First-principles data

Calculations on the (11-20) surface of δ-Al3Ni2 (space group P-3m1) (8.0 Å film) with PET-OMat-S (machine-learned potential) yield a surface energy of 1.65 J/m2.

Calculations on the (001) face of tetragonal CoNi4 (space group I4/m, no. 87) (5.2 Å thick film) with r2SCAN yield a surface energy of 2.54 J/m2.

With LDA, we obtain for the (110) face of tetragonal Rh5ScTi4 (space group P4/mmm, no. 123) (8.4 Å thick film) (remark: doubtful: it includes the strain energy of another functional's geometry) a surface energy of 2.31 J/m2.

Calculations on the (110) face of tetragonal Fe5Ni2PdPt2 (space group P4/mmm, no. 123) (3.7 Å thick film) with PET-OMat-S (machine-learned potential) yield a surface energy of 2.11 J/m2.

Calculations on the (100) face of monoclinic AlCa2F8 (space group C2/m, no. 12) (13.1 Å thick film) with LDA yield a surface energy of 0.77 J/m2.

With HSE06, we obtain for the (11-20) surface of GaBN2 (space group P3m1) (5.7 Å film) a surface energy of 0.11 J/m2.

With SG4, we obtain for the (11-20) face of trigonal Al6Ni3Pt (space group P3m1, no. 156) (6.1 Å thick film) (remark: doubtful: it includes the strain energy of another functional's geometry) a surface energy of 1.87 J/m2.

Calculations on the (10-10) face of hexagonal B6Sc2Ti (space group P6/mmm, no. 191) (18.5 Å thick film) with PBEsol yield a surface energy of 3.28 J/m2.

Calculations on the (11-20) face of rhombohedral CRhTi2 (space group R-3m, no. 166) (4.4 Å thick film) with PBEsol yield a surface energy of 2.75 J/m2.

Calculations on the (11-20) surface of Au2In2SnBi (space group R3m) (4.6 Å film) with HSE06 (remark: doubtful: it includes the strain energy of another functional's geometry) yield a surface energy of 0.52 J/m2.

With PBEsol, we obtain for the (110) surface of Zr5MoRh4 (space group P4/mmm) (9.3 Å film) a surface energy of 1.86 J/m2.

Calculations on the (110) face of tetragonal Ga2SeSi (space group I-42d, no. 122) (4.0 Å thick film) with HSE06 yield a surface energy of 0.53 J/m2.

With PET-OMat-S (machine-learned potential), we obtain for the (110) surface of Cs2PtF6 (space group Fm-3m) (9.5 Å film) a surface energy of 0.13 J/m2.

Calculations on the (010) surface of MgLa2Co2 (space group Immm) (11.4 Å film) with PBEsol yield a surface energy of 0.98 J/m2.

Calculations on the (010) face of monoclinic BiTe4Tl5 (space group C2/m, no. 12) (9.0 Å thick film) with r2SCAN yield a surface energy of 0.23 J/m2.

With BEEF-vdW, we obtain for the (010) surface of Cd4S3Se (space group C2/m) (5.8 Å film) (remark: doubtful: it includes the strain energy of another functional's geometry) a surface energy of 0.69 J/m2.

Calculations on the (10-10) surface of Ti2InN (space group P63/mmc) (7.9 Å film) with SevenNet-l3i5 (machine-learned potential) yield a surface energy of 1.49 J/m2.

Calculations on the (010) face of monoclinic FeSSe (space group P21/c, no. 14) (5.5 Å thick film) with PBEsol yield a surface energy of 1.32 J/m2.

Calculations on the (10-10) face of rhombohedral ordered In0.5Ga0.5O (space group R-3m, no. 166) (5.2 Å thick film) with LDA (remark: doubtful: it includes the strain energy of another functional's geometry) yield a surface energy of 1.64 J/m2.

With PBEsol, we obtain for the (110) face of tetragonal Al3Ni2Pd (space group P4/mmm, no. 123) (4.1 Å thick film) a surface energy of 1.72 J/m2.

Calculations on the (100) face of orthorhombic AlLaZn (space group Pnma, no. 62) (11.5 Å thick film) with r²SCAN+SOC (remark: doubtful: it includes the strain energy of another functional's geometry) yield a surface energy of 1.27 J/m2.

Calculations on the (100) face of tetragonal CoRh8 (space group I4/mmm, no. 139) (8.0 Å thick film) with MACE-MPA-0 (machine-learned potential) (remark: not the ground state) yield a surface energy of 2.47 J/m2.

Calculations on the (001) surface of Nb2W8Mo (space group C2/m) (20.5 Å film) with r²SCAN+SOC (remark: doubtful: it includes the strain energy of another functional's geometry) yield a surface energy of 3.76 J/m2.

With PET-MAD-S 1.6 (machine-learned potential), we obtain for the (110) surface of Ir3ZnGa2 (space group P4/mmm) (8.5 Å film) a surface energy of 1.88 J/m2.

With MACE-MPA-0 (machine-learned potential), we obtain for the (100) surface of LaRuGe3 (space group I4mm) (8.8 Å film) a surface energy of 1.02 J/m2.

Calculations on the (010) face of monoclinic Al2O7Si2 (space group P21/c, no. 14) (9.3 Å thick film) with SevenNet-l3i5 (machine-learned potential) yield a surface energy of 1.02 J/m2.

With r²SCAN+SOC, we obtain for the (100) surface of PtAgCu2 (space group I4/mmm) (8.0 Å film) (remark: doubtful: it includes the strain energy of another functional's geometry) a surface energy of 1.55 J/m2.

Calculations on the (110) surface of FePdAl2 (space group P4/mmm) (4.1 Å film) with PBEsol yield a surface energy of 1.91 J/m2.

With r2SCAN, we obtain for the (001) face of cubic GeNb (space group P213, no. 198) (15.3 Å thick film) a surface energy of 1.78 J/m2.

With PBEsol, we obtain for the (010) surface of Mo2Si3Ge (space group Amm2) (9.1 Å film) a surface energy of 2.27 J/m2.

With MACE-MPA-0 (machine-learned potential), we obtain for the (100) surface of KPdH (space group Cmcm) (10.9 Å film) a surface energy of 0.31 J/m2.

Calculations on the (100) face of monoclinic GaNb5Sn2 (space group C2/c, no. 15) (10.6 Å thick film) with r2SCAN yield a surface energy of 2.01 J/m2.